First-principles data

Calculations on an interstitial gold atom in α-aluminum oxide (space group R-3c) (0 charge state, S = 1/2, symmetry close to C1) with hybrid DFT (HSE06) (remark: this charge is never the stable one) yield a summed spin population Σρ(Al) of 0.17 electrons, a summed spin population Σρ(Au) of 0.24 electrons and a summed spin population Σρ(O) of 0.59 electrons.

With DD-PBE0 on HSE06 geometries, we obtain for Ti on Al's site in wurtzite AlN (space group P63mc) (charge -1, spin 1, about C3v symmetry) a summed spin population Σρ(Al) of 0.17 electrons, a summed spin population Σρ(N) of 0.24 electrons and a summed spin population Σρ(Ti) of 1.59 electrons.